Relaxed structures from a DFT study of these cases:
- an O vacancy with added F near the interface of Al2O3 on In-terminated InAs(001)
- an O vacancy near the interface of Al2O3 on In-terminated InAs(001)

They can include metastable forms and reference structures, such as a clean host or a free molecule. Learned potentials proposed many of the starting structures, and made any amorphous part.

A periodic cell (Al62As40H2In48O103, charge +1, net moment 1 μB), relaxed in r2SCAN:
255
Lattice="12.2171 0 0 0 12.2171 0 -0.1269 -0.2775 28.9809" pbc="T T T"
In 3.256 5.429 0.033
O 10.103 10.063 0.033
In 2.671 0.199 0.35
In 8.948 6.131 0.532
In 6.281 8.738 0.526
In 11.907 9.054 0.509
In 6.152 2.966 0.597
In 9.157 11.889 0.603
As 1.385 4.153 1.448
As 4.447 7.281 1.642
As 1.479 10.553 1.76
As 10.715 1.302 1.915
As 4.42 1.467 1.868
As 7.408 10.585 1.992
As 7.581 4.536 2.08
As 10.647 7.378 2.055
In 0.108 5.78 3.217
In 3.033 8.943 3.185
In 2.883 2.988 3.333
In 9.179 2.919 3.371
In 9.077 9.017 3.375
In 0.056 12.03 3.428
In 5.919 12.133 3.436
In 5.948 6 3.458
As 1.563 7.395 4.758
As 4.501 10.439 4.843
As 1.537 1.369 4.927
As 7.616 1.361 4.851
As 4.479 4.391 4.914
As 10.77 4.379 4.86
As 7.575 7.486 4.913
As 10.682 10.496 4.875
In 9.181 5.918 6.321
In 0.026 8.913 6.308
In -0.017 2.851 6.439
In 6.092 2.869 6.381
In 3.033 5.963 6.422
In 6.085 9.009 6.423
In 3.06 12.004 6.388
In 9.142 12.029 6.372
As 4.619 1.286 7.912
As 10.668 1.311 7.92
As 1.535 4.388 7.918
As 7.666 4.383 7.866
As 4.611 7.438 7.938
As 10.751 7.385 7.866
As 1.55 10.443 7.869
As 7.66 10.494 7.932
In 3.078 2.842 9.383
In 9.169 2.868 9.426
In 6.153 5.88 9.419
In 9.236 8.922 9.367
In 3.11 8.986 9.433
In 0.037 11.992 9.36
In 0.025 5.878 9.462
In 6.165 12.02 9.476
As 1.508 1.35 10.906
As 4.607 4.331 10.917
As 7.789 7.33 10.893
As 1.626 7.394 10.927
As 10.822 10.409 10.876
As 7.692 1.35 10.992
As 10.762 4.301 10.995
As 4.65 10.468 10.992
In 9.351 11.997 12.329
In 6.255 8.829 12.378
In 0.132 8.907 12.437
In 3.059 12.078 12.382
In 6.048 2.804 12.498
In 3.104 5.847 12.469
In 9.258 5.816 12.514
In 0.065 2.814 12.586
As 7.828 10.467 13.749
As 4.865 7.168 13.899
As 4.467 1.349 14.038
As 7.691 4.238 14.002
As 10.812 7.421 13.957
As 1.559 10.562 13.952
As 10.816 1.144 14.114
As 1.624 4.337 14.137
H 8.088 7.448 14.842
In 3.565 9.204 14.781
In 6.195 11.949 15.117
In 8.868 2.349 15.362
In 9.362 9.132 15.405
In 0.133 5.996 15.491
In 6.978 6.224 15.581
In 3.483 3.227 15.75
O 5.144 10.28 15.775
In 0.004 11.803 15.752
O 7.255 1.212 16.138
O 11.103 10.059 16.25
O 1.228 7.075 16.912
O 6.465 7.769 16.94
O 3.641 8.531 16.865
Al 5.289 9.074 17.04
O 9.397 7.795 17.24
O 8.25 10.033 17.184
O 1.39 0.181 17.288
O 9.199 2.793 17.334
O 8.24 5.29 17.355
O 2.334 2.766 17.497
O 11.431 5.63 17.459
Al 2.145 8.364 17.641
Al 9.755 6.159 17.703
O 11.491 1.594 17.771
O 1.08 9.783 17.77
Al 7.08 1.264 17.903
Al 7.842 8.423 17.851
Al 11.513 9.493 17.861
Al 0.948 1.732 18.05
O 5.748 0.317 18.339
Al 8.255 3.825 18.378
O 8.636 0.519 18.465
Al 0.562 6.45 18.473
Al 8.822 11.004 18.511
Al 1.78 11.213 18.514
O 6.758 2.888 18.627
O 5.872 9.71 18.554
Al 9.997 1.788 18.65
O 10.597 10.719 18.809
O 11.677 8.075 18.894
O 3.381 10.921 18.913
Al 2.687 3.327 19.148
Al 5.046 11.206 19.082
O 1.952 4.946 19.164
O 2.159 7.619 19.22
O 5.503 5.151 19.35
O 9.634 5.911 19.445
O 7.512 7.683 19.452
O 1.468 2.151 19.768
O 9.136 3.104 19.805
O 8.103 10.166 19.88
Al 5.777 3.569 19.98
Al 6.171 6.563 19.961
O 0.777 11.623 19.978
O 4.132 2.797 20.116
Al 11.202 11.585 20.229
O 10.564 0.981 20.299
O 11.486 3.488 20.253
O 0.007 6.161 20.294
O 5.09 7.917 20.272
Al 6.502 9.218 20.259
Al 10.794 5.014 20.429
Al 3.35 7.938 20.452
Al 11.451 7.877 20.638
Al 1.665 5.544 20.774
Al 8.803 6.75 20.82
O 5.515 10.736 20.82
O 9.757 8.204 21.076
Al 9.992 2.39 21.288
Al 0.506 2.762 21.254
O 7.238 6.177 21.338
O 2.901 9.412 21.306
Al 1.574 -0.069 21.508
O 2.915 6.548 21.482
Al 8.876 9.802 21.452
O 3.332 0.053 21.561
O 5.876 1.125 21.626
Al 4.164 1.69 21.609
O 6.633 3.629 21.554
O 10.579 10.57 21.556
O 1.502 4.163 21.831
O 9.962 5.624 21.839
O 0.227 8.248 21.984
O 7.27 8.887 21.97
Al 4.052 10.596 21.999
O 0.957 1.344 22.256
O 8.228 11.278 22.273
Al 6.527 11.788 22.253
O 8.736 1.786 22.403
Al 1.588 9.324 22.523
O 0.798 10.918 22.505
Al 7 2.22 22.582
O 11.22 2.779 22.578
Al 6.939 5.18 22.755
O 3.797 2.663 22.972
O 5.12 5.196 22.977
Al 3.879 6.457 22.967
O 4.732 7.949 23.117
Al 11.378 10.788 23.15
O 5.341 10.954 23.22
Al 6.436 8.183 23.408
Al 8.92 0.253 23.457
O 8.413 4.479 23.519
O -0.054 5.69 23.473
O 10.803 0.228 23.564
Al 1.291 4.608 23.552
Al 10.216 5.263 23.616
O 2.989 10.44 23.64
Al 12.104 1.617 23.691
O 7.095 0.637 23.771
Al -0.072 7.525 23.844
Al 4.713 3.75 23.923
O 1.734 8.258 23.875
O 7.091 6.643 24.023
O 2.699 5.614 24.082
O 6.332 2.948 24.161
O 11.465 9.388 24.209
O 10.32 6.92 24.326
O 0.89 3.154 24.414
Al 4.241 11.355 24.493
O 8.867 11.336 24.919
O 6.501 9.088 25.001
O 4.471 0.744 25.072
Al 8.269 3.668 25.092
Al 2.644 9.213 25.089
O 0.65 0.861 25.275
Al 6.441 1.316 25.331
O 10.037 4.174 25.26
O 4.456 4.561 25.546
Al 7.436 10.47 25.557
Al 3.348 5.976 25.744
O 0.292 7.531 25.704
Al 7.257 6.448 25.816
O 3.54 7.775 25.774
O 4.17 10.194 25.827
O 8.138 2.036 25.859
Al 1.25 2.433 25.972
Al 11.956 9.288 25.95
Al 10.39 6.964 26.076
O 1.406 10.138 26.059
O 7.221 4.662 26.164
Al 5.159 8.458 26.237
O 6.412 11.761 26.218
O 11.353 10.939 26.413
O 8.687 7.165 26.519
Al 9.671 11.208 26.521
Al 0.667 11.767 26.469
O 5.788 6.884 26.63
Al 4.074 1.44 26.653
O 5.623 2.295 26.7
O 2.74 2.438 26.769
Al 10.838 4.045 26.831
Al 5.627 4.093 26.78
O 8.403 10.003 26.943
O 11.343 5.724 27.042
O 10.697 8.475 26.993
O 0.104 3.122 27.076
O 2.239 5.657 27.071
Al 0.705 6.601 27.181
Al 5.09 11.016 27.153
Al 8.678 1.805 27.574
O 9.511 0.259 27.666
O 4.026 0.022 27.758
Al 9.068 8.627 27.82
O 5.49 9.435 27.759
O 9.966 2.951 27.913
O 0.941 0.381 28.02
H 9.056 5.102 28.007
O 4.993 4.261 28.413
O 0.918 7.608 28.533
O 7.506 1.518 28.81
In 11.859 2.058 28.849
O 8.009 7.756 28.976

A periodic cell (Al62As40H2In48O103, charge +1, net moment 1 μB), relaxed in r2SCAN:
255
Lattice="12.2171 0 0 0 12.2171 0 -0.1269 -0.2775 28.9809" pbc="T T T"
O 8.184 8.068 0
O 10.154 10.066 0.05
In 2.689 0.206 0.315
In 6.279 8.709 0.43
In 8.968 6.147 0.514
In 11.955 9.045 0.484
In 6.143 3.007 0.558
In 9.197 11.879 0.625
As 1.395 4.149 1.426
As 4.455 7.278 1.629
As 1.501 10.558 1.757
As 10.755 1.324 1.904
As 4.446 1.456 1.852
As 10.676 7.371 2.045
As 7.405 10.548 1.969
As 7.593 4.541 2.076
In 0.091 5.74 3.23
In 3.03 8.923 3.195
In 2.878 2.953 3.316
In 9.17 2.892 3.374
In 9.066 8.98 3.364
In 0.047 12.007 3.428
In 5.925 12.098 3.433
In 5.949 5.989 3.454
As 1.549 7.356 4.781
As 1.541 1.327 4.944
As 7.601 1.333 4.874
As 10.754 4.342 4.904
As 4.465 4.371 4.9
As 7.59 7.438 4.944
As 4.488 10.42 4.878
As 10.683 10.441 4.877
In 6.043 2.839 6.4
In 9.162 5.855 6.418
In -0.017 8.84 6.361
In 6.061 8.948 6.445
In 9.125 11.959 6.374
In -0.026 2.793 6.474
In 3.007 5.906 6.453
In 3.026 11.958 6.467
As 10.649 1.229 7.928
As 7.593 4.322 7.947
As 1.516 10.345 7.936
As 7.641 10.425 7.945
As 4.581 1.284 7.974
As 1.549 4.303 7.971
As 10.743 7.307 7.99
As 4.598 7.36 7.976
In -0.031 11.894 9.424
In 9.089 2.728 9.45
In 9.138 8.828 9.462
In 3.096 8.882 9.514
In 6.146 11.969 9.481
In 3.054 2.801 9.551
In 0.068 5.77 9.578
In 6.065 5.799 9.552
As 10.694 10.351 10.949
As 1.461 1.224 10.971
As 10.696 4.147 10.959
As 4.591 10.489 10.985
As 7.685 1.181 11.076
As 1.749 7.214 11.079
As 7.637 7.292 11.055
As 4.599 4.245 11.171
In 0.133 8.851 12.342
In 9.2 5.655 12.503
In 6.128 8.898 12.504
In 2.985 11.982 12.531
In 11.995 2.488 12.591
In 9.243 11.836 12.604
In 6.115 2.625 12.668
In 3.011 5.562 12.88
As 10.936 7.19 13.745
As 1.729 10.157 13.956
As 1.23 4.051 14.104
As 7.768 4.108 14.057
As 7.612 10.392 14.083
As 4.478 1.167 14.213
As 10.921 0.766 14.301
In 3.978 8.75 14.361
H 7.974 7.107 14.909
In 9.304 8.666 15.076
In 9.018 2.205 15.347
In 3.218 3.095 15.53
As 4.115 5.669 15.557
In 0.04 5.843 15.583
In 5.932 11.722 15.736
In 6.777 5.926 15.801
In 0.284 11.094 15.933
O 7.299 1.149 15.999
O 4.66 9.856 16.064
O 10.976 9.669 16.165
O 6.465 7.786 16.849
O 10.879 5.329 16.913
O 1.311 6.946 16.922
O 1.344 0.189 17.287
O 9.298 7.816 17.278
Al 5.059 8.719 17.334
O 2.415 2.737 17.434
O 8.945 2.704 17.353
O 7.991 5.291 17.49
O 8.53 10.033 17.457
Al 9.571 6.106 17.638
O 1.241 9.829 17.582
Al 7.193 1.375 17.752
O 11.456 1.835 17.767
Al 2.79 6.403 17.796
Al 10.342 9.361 17.764
O 5.943 0.091 17.912
Al 7.669 8.529 17.877
Al 0.922 1.774 17.973
Al 0.858 8.224 18.076
O 3.941 7.708 18.218
Al 8.144 3.811 18.448
O 6.015 9.633 18.536
Al 1.865 11.196 18.465
O 8.562 0.642 18.614
O 6.639 2.851 18.634
Al 9.99 1.877 18.689
Al 8.74 11.181 18.743
O 11.484 8.407 18.827
O 10.5 10.88 18.772
O 3.508 11.071 18.849
O 2.497 5.055 18.987
Al 5.184 11.181 18.991
Al 2.815 3.297 19.088
O 5.552 5.199 19.402
O 9.635 5.937 19.389
O 1.86 7.54 19.367
O 7.542 7.725 19.474
O 1.475 2.283 19.665
O 9.086 3.132 19.815
O 0.844 11.648 19.928
Al 5.779 3.605 20.026
Al 6.209 6.614 20.042
O 8.087 10.248 20.038
O 4.187 2.752 20.105
Al 3.459 8.024 20.133
O 11.425 3.505 20.232
Al 11.259 11.626 20.166
O 10.603 1.026 20.295
O -0.06 6.229 20.313
Al 10.843 5.089 20.372
Al 6.578 9.235 20.384
Al 1.686 5.862 20.451
O 5.22 8.003 20.484
Al 11.486 7.892 20.561
O 5.585 10.809 20.748
Al 8.857 6.76 20.806
O 9.793 8.228 21.062
Al 0.562 2.892 21.156
O 2.97 9.455 21.151
Al 10.049 2.466 21.283
O 3.06 6.652 21.297
O 7.301 6.229 21.377
Al 1.618 -0.014 21.457
O 3.377 0.096 21.542
Al 8.954 9.823 21.538
O 10.64 10.619 21.517
O 5.944 1.164 21.628
Al 4.221 1.704 21.625
O 6.678 3.671 21.559
O 1.526 4.371 21.578
O 9.953 5.609 21.802
O 0.242 8.339 21.915
Al 4.107 10.63 21.909
O 1.002 1.439 22.144
O 7.349 8.933 22.07
Al 6.62 11.848 22.279
O 8.8 1.842 22.416
Al 1.663 9.342 22.398
O 8.315 11.314 22.351
O 0.881 10.966 22.465
Al 7.063 2.279 22.593
O 11.27 2.881 22.578
Al 6.988 5.238 22.781
Al 3.934 6.542 22.819
O 3.826 2.726 22.941
O 5.17 5.263 22.917
Al 11.458 10.844 23.093
O 4.766 7.999 23.239
O 5.395 10.988 23.155
Al 1.345 4.707 23.344
O -0.033 5.749 23.44
Al 9.005 0.323 23.481
O 10.886 0.283 23.532
O 8.44 4.511 23.531
Al 6.475 8.226 23.468
O 3.06 10.443 23.548
Al -0.035 1.699 23.612
Al 10.267 5.302 23.573
O 7.15 0.698 23.782
Al -0.046 7.59 23.769
O 1.755 8.307 23.794
Al 4.739 3.834 23.873
O 2.748 5.687 23.942
O 7.121 6.679 24.075
O 6.343 3 24.158
O 11.482 9.45 24.167
O 1.017 3.251 24.282
O 10.339 6.971 24.285
Al 4.283 11.38 24.419
O 4.495 0.762 25.032
Al 2.687 9.245 25
O 6.56 9.16 25.035
O 8.922 11.438 24.967
Al 8.308 3.734 25.113
O 0.723 0.959 25.212
Al 6.477 1.378 25.325
O 10.07 4.231 25.257
O 4.481 4.654 25.498
Al 3.324 6.035 25.625
Al 7.492 10.548 25.58
O 0.322 7.594 25.658
O 3.551 7.82 25.769
O 4.207 10.237 25.768
O 8.167 2.101 25.878
Al 1.315 2.557 25.864
Al 7.293 6.507 25.858
Al 11.998 9.36 25.893
Al 10.442 7.03 26.03
O 1.453 10.207 25.969
O 7.235 4.716 26.183
Al 5.171 8.52 26.217
O 6.447 11.829 26.226
O 11.413 11.014 26.391
Al 0.728 11.844 26.392
O 8.75 7.212 26.532
Al 9.732 11.268 26.546
Al 4.079 1.483 26.595
O 5.624 2.342 26.677
O 2.776 2.519 26.716
Al 5.623 4.141 26.744
O 5.864 7 26.71
Al 10.887 4.1 26.806
O 0.153 3.175 27.002
O 2.245 5.682 26.982
O 11.368 5.787 27.024
O 10.751 8.546 26.963
O 8.454 10.065 26.97
Al 0.734 6.65 27.125
Al 5.093 11.078 27.104
Al 8.72 1.853 27.584
O 4.016 0.073 27.712
O 9.559 0.305 27.711
Al 9.117 8.657 27.803
O 5.464 9.51 27.752
O 10.035 2.988 27.904
O 0.977 0.413 27.982
H 9.038 5.09 28.001
O 4.989 4.302 28.384
O 0.972 7.594 28.523
O 7.532 1.593 28.808
In 11.901 2.074 28.776
In 3.108 5.187 28.935

A periodic cell (Al62As40H2In48O103), relaxed in r2SCAN:
255
Lattice="12.2171 0 0 0 12.2171 0 -0.1269 -0.2775 28.9809" pbc="T T T"
In 3.256 5.434 0.031
O 10.104 10.062 0.029
In 2.672 0.2 0.35
In 8.949 6.134 0.528
In 6.281 8.744 0.524
In 11.908 9.055 0.511
In 6.151 2.97 0.598
In 9.161 11.889 0.603
As 1.387 4.155 1.447
As 4.449 7.284 1.638
As 1.481 10.553 1.759
As 10.718 1.302 1.913
As 4.421 1.468 1.866
As 7.409 10.588 1.99
As 7.583 4.539 2.076
As 10.647 7.378 2.054
In 0.106 5.78 3.223
In 3.035 8.943 3.189
In 2.883 2.987 3.337
In 9.178 2.918 3.373
In 9.076 9.017 3.378
In 0.059 12.03 3.429
In 5.921 12.134 3.439
In 5.949 6 3.458
As 1.566 7.394 4.756
As 4.503 10.438 4.842
As 1.539 1.366 4.926
As 7.617 1.361 4.85
As 4.481 4.39 4.908
As 10.769 4.376 4.86
As 7.575 7.485 4.911
As 10.685 10.495 4.87
In 9.179 5.914 6.329
In 0.03 8.914 6.312
In -0.015 2.848 6.446
In 6.092 2.868 6.387
In 3.034 5.958 6.425
In 6.086 9.005 6.429
In 3.064 12.002 6.397
In 9.148 12.028 6.375
As 4.621 1.287 7.913
As 10.672 1.307 7.92
As 1.538 4.385 7.916
As 7.664 4.381 7.868
As 4.613 7.43 7.935
As 10.754 7.382 7.859
As 1.553 10.439 7.869
As 7.665 10.492 7.925
In 3.077 2.84 9.399
In 9.17 2.864 9.434
In 6.145 5.869 9.436
In 9.24 8.918 9.368
In 3.112 8.974 9.439
In 0.052 11.999 9.373
In 0.026 5.875 9.465
In 6.174 12.017 9.478
As 1.513 1.349 10.917
As 4.604 4.326 10.931
As 7.796 7.321 10.886
As 1.634 7.376 10.927
As 10.828 10.403 10.868
As 7.692 1.349 10.991
As 10.77 4.292 10.987
As 4.652 10.463 10.975
In 9.359 11.994 12.325
In 3.135 -0.087 12.394
In 6.265 8.836 12.363
In 0.136 8.891 12.431
In 6.015 2.762 12.525
In 3.05 5.789 12.51
In 9.271 5.808 12.511
In 0.112 2.863 12.617
As 7.825 10.475 13.742
As 4.853 7.174 13.855
As 1.585 10.566 13.902
As 7.697 4.229 13.976
As 10.83 7.4 13.958
As 10.828 1.148 14.097
As 4.391 1.429 14.1
As 1.704 4.244 14.222
In 3.573 9.206 14.768
H 8.06 7.431 14.863
In 6.136 11.984 15.031
In 8.852 2.322 15.335
In 9.358 9.108 15.379
In 0.176 5.944 15.468
In 6.899 6.196 15.547
O 5.165 10.274 15.745
In 0.026 11.773 15.695
O 7.244 1.181 16.114
In 3.854 3.591 16.052
O 11.096 10.05 16.232
O 1.234 7.066 16.904
O 6.446 7.748 16.943
O 3.641 8.555 16.858
Al 5.298 9.083 17.025
O 9.42 7.761 17.214
O 8.245 9.985 17.187
O 1.34 0.184 17.278
O 9.146 2.758 17.315
O 8.24 5.281 17.37
O 2.347 2.781 17.513
O 11.447 5.605 17.458
Al 2.143 8.362 17.628
Al 9.77 6.129 17.689
O 11.49 1.676 17.784
Al 7.861 8.361 17.814
Al 11.511 9.487 17.841
O 1.079 9.784 17.757
Al 7.081 1.256 17.878
Al 0.956 1.766 18.018
O 5.751 0.329 18.358
O 8.635 0.499 18.447
Al 8.233 3.809 18.363
Al 0.574 6.428 18.46
Al 8.809 10.983 18.495
Al 1.757 11.227 18.499
Al 9.982 1.785 18.634
O 6.743 2.875 18.63
O 5.836 9.72 18.553
O 10.588 10.707 18.798
O 11.685 8.076 18.882
O 3.356 10.97 18.929
Al 5.027 11.222 19.078
Al 2.674 3.324 19.154
O 1.939 4.953 19.171
O 2.172 7.625 19.212
O 5.5 5.153 19.364
O 9.655 5.938 19.444
O 7.517 7.689 19.441
O 1.455 2.149 19.783
O 9.132 3.106 19.785
O 8.089 10.184 19.886
Al 5.77 3.565 19.978
Al 6.176 6.568 19.953
O 0.76 11.619 19.975
O 4.122 2.806 20.135
Al 6.499 9.231 20.238
Al 11.187 11.587 20.211
O 10.553 0.983 20.292
O 11.466 3.494 20.293
O 0.011 6.169 20.298
O 5.097 7.92 20.278
Al 10.797 5.032 20.432
Al 3.356 7.943 20.443
Al 11.451 7.885 20.621
Al 1.664 5.552 20.779
Al 8.805 6.764 20.807
O 5.508 10.747 20.819
O 9.758 8.217 21.07
Al 9.999 2.403 21.275
Al 0.509 2.764 21.259
O 7.245 6.184 21.331
O 2.906 9.413 21.305
Al 8.87 9.809 21.446
Al 1.564 -0.058 21.492
O 2.917 6.557 21.482
O 3.323 0.062 21.572
O 5.869 1.132 21.633
Al 4.157 1.697 21.616
O 6.633 3.634 21.555
O 10.572 10.581 21.551
O 1.503 4.169 21.836
O 9.959 5.636 21.84
O 0.22 8.255 21.978
O 7.267 8.891 21.963
Al 4.048 10.608 21.993
Al 6.522 11.79 22.243
O 0.953 1.346 22.266
O 8.223 11.279 22.278
O 8.737 1.791 22.392
Al 1.586 9.328 22.512
O 0.8 10.923 22.5
Al 7.002 2.223 22.579
O 11.211 2.78 22.598
Al 6.944 5.182 22.742
O 3.795 2.666 22.986
O 5.124 5.201 22.976
Al 3.882 6.46 22.962
O 4.731 7.95 23.131
Al 11.378 10.792 23.138
O 5.338 10.961 23.218
Al 8.921 0.259 23.449
Al 6.438 8.188 23.399
O 8.414 4.482 23.517
O -0.053 5.695 23.474
O 10.802 0.227 23.567
Al 1.293 4.614 23.554
Al 10.215 5.266 23.611
O 2.987 10.444 23.641
Al 12.099 1.619 23.694
O 7.097 0.644 23.771
Al -0.075 7.532 23.836
Al 4.718 3.756 23.923
O 1.728 8.265 23.868
O 7.096 6.649 24.016
O 2.701 5.622 24.081
O 6.336 2.953 24.163
O 11.462 9.394 24.205
O 10.319 6.924 24.323
O 0.895 3.162 24.42
Al 4.239 11.361 24.489
O 8.867 11.344 24.918
O 6.503 9.093 24.996
O 4.471 0.746 25.074
Al 8.266 3.672 25.09
Al 2.641 9.219 25.081
O 0.645 0.869 25.281
Al 6.443 1.321 25.328
O 10.033 4.182 25.264
O 4.456 4.565 25.547
Al 7.437 10.476 25.551
Al 3.352 5.985 25.742
O 0.291 7.537 25.699
Al 7.255 6.453 25.806
O 3.533 7.785 25.776
O 4.172 10.199 25.824
O 8.139 2.042 25.862
Al 11.954 9.292 25.945
Al 1.251 2.439 25.975
Al 10.389 6.965 26.071
O 1.404 10.144 26.055
O 7.219 4.668 26.163
Al 5.156 8.466 26.226
O 6.415 11.766 26.218
O 11.352 10.942 26.416
O 8.686 7.167 26.515
Al 9.67 11.213 26.517
Al 0.665 11.77 26.47
O 5.782 6.889 26.615
Al 4.075 1.443 26.654
O 5.623 2.299 26.699
O 2.739 2.437 26.776
Al 10.836 4.049 26.832
Al 5.627 4.096 26.778
O 8.403 10.006 26.939
O 11.345 5.729 27.04
O 10.695 8.477 26.987
O 0.104 3.129 27.079
O 2.24 5.662 27.067
Al 5.092 11.02 27.149
Al 0.707 6.607 27.175
Al 8.679 1.809 27.575
O 9.509 0.261 27.664
O 4.028 0.024 27.758
Al 9.068 8.629 27.814
O 5.492 9.438 27.753
O 9.967 2.953 27.915
O 0.941 0.382 28.021
H 9.061 5.105 28.003
O 4.994 4.266 28.412
O 0.918 7.613 28.527
O 7.505 1.523 28.808
In 11.865 2.065 28.854
O 8.008 7.758 28.969
